Simulation summary

hybrid DFT (HSE06) gives monoclinic La3Pt4Ge2 (C2/m, #12) an electronic density of states near the Fermi level (within about 0.2 eV) of 0.514 states/eV per atom.